At the RPBE + transition-state theory with r²SCAN vibrations level, Y vacancy in Al3Y [P63/mmc] (remark: the same calculation in r2SCAN missed its lab check on diffusion in compounds; a lower path may exist; an unusually large prefactor, for which the harmonic approximation is untested) shows a log10 D<sub>d</sub> ∥ c (defect diffusivity in cm²/s, T = 300 °C) of -27.1.
At the r²SCAN + transition-state theory with r²SCAN vibrations level, the Al vacancy on Al-terminated D513 Ni2Al3(10-10) (lowest-energy termination, no surface reconstruction) (remark: this method missed its lab check on pure metals' adatoms) shows a log10[D<sub>d</sub> (cm²/s)] along [010] at T = 300 °C of -14.7, a log10 [δ_sD_s (cm³/s)] along [010], 100 °C, stoichiometric compound of -41.7, a log10 [δ_sD_s (cm³/s)] along [010], 300 °C, stoichiometric compound of -30.2 and a log10 [δ_sD_s (cm³/s)] along [010], 400 °C, stoichiometric compound of -27.0.
At the PBEsol + transition-state theory with r²SCAN vibrations level, a Sc vacancy (V<sub>Sc</sub>) in Al<sub>3</sub>Sc (scandium trialuminide) [Pm-3m] (remark: the same calculation in r2SCAN missed its lab check on diffusion in compounds; a lower path may exist) shows a base-10 logarithm of the defect diffusivity in cm²/s at 300 °C of -29.7.
At the PBEsol + transition-state theory with r²SCAN vibrations level, the Al vacancy on Al/Cu-terminated D513 Cu2Al3(10-10) (ideal cut, lowest-energy termination) (remark: the same calculation in r2SCAN missed its lab check on pure metals' adatoms; its lowest form is Cu vacancy plus Cu on Al's site; a lower form of the defect may exist; this ideal face wouldn't be stable in equilibrium) shows a decimal logarithm of the defect diffusivity in cm²/s for surface migration across [010] at 300 °C of -18.5, a log10 of the surface diffusion coefficient for mass transport times layer thickness, δD_s in cm³/s, at 100 °C across [010] for the stoichiometric crystal of -41.0, a log10 of the surface diffusion coefficient for mass transport times layer thickness, δD_s in cm³/s, at 300 °C across [010] for the stoichiometric crystal of -29.5 and a log10 of the surface diffusion coefficient for mass transport times layer thickness, δD_s in cm³/s, at 400 °C across [010] for the stoichiometric crystal of -26.3.
At the RPBE + transition-state theory with r²SCAN vibrations level, V_Cu-V_Al divacancy in AlCu<sub>3</sub> [Pmmn] (with lattice parameters ordered a < b) (remark: the same calculation in r2SCAN missed its lab check on diffusion in compounds; its lowest form is 2 × Cu vacancy plus Cu on Al's site; a lower path may exist) shows a lg D of the migrating defect in the [100] direction (a axis), D in cm² s⁻¹, 300 °C of -9.2.
According to PBEsol + transition-state theory with r²SCAN vibrations, the Si adatom on CrB-structured CaSi(010) with Ca termination (lowest-energy termination, no surface reconstruction) (remark: the same calculation in r2SCAN missed its lab check on pure metals' adatoms) has a log10[D<sub>d</sub> (cm²/s)] along [001] at T = 300 °C of -11.7, a log10 [δ_sD_s (cm³/s)] along [001], 100 °C, stoichiometric compound of -31.6, a log10 [δ_sD_s (cm³/s)] along [001], 300 °C, stoichiometric compound of -23.6 and a log10 [δ_sD_s (cm³/s)] along [001], 400 °C, stoichiometric compound of -21.3.
At the PBEsol + transition-state theory with r²SCAN vibrations level, the Cu adatom on Al/Cu-terminated C2/m CuAl(001) (ideal cut, lowest-energy termination, cell with β = 125°) (remark: the same calculation in r2SCAN missed its lab check on pure metals' adatoms) shows a decimal logarithm of the defect diffusivity in cm²/s for surface migration across [0-10] at 300 °C of -12.6, a log10 of the surface diffusion coefficient for mass transport times layer thickness, δD_s in cm³/s, at 100 °C across [0-10] for the stoichiometric crystal of -37.7, a log10 of the surface diffusion coefficient for mass transport times layer thickness, δD_s in cm³/s, at 300 °C across [0-10] for the stoichiometric crystal of -27.7 and a log10 of the surface diffusion coefficient for mass transport times layer thickness, δD_s in cm³/s, at 400 °C across [0-10] for the stoichiometric crystal of -24.9.
At the PBEsol + transition-state theory with r²SCAN vibrations level, V_Al on Al-terminated P21/m AuAl(001) (ideally cut from the bulk at the most stable terminating plane, unit-cell β of 92°) (remark: the same calculation in r2SCAN missed its lab check on pure metals' adatoms; its lowest form is 2 × Al vacancy plus Al on Au's site plus Au on Al's site plus Al adatom; a lower form of the defect may exist; may depend on the cell's size; this ideal face wouldn't be stable in equilibrium) shows a log10[D<sub>d</sub> (cm²/s)] along [010] at T = 300 °C of -5.6.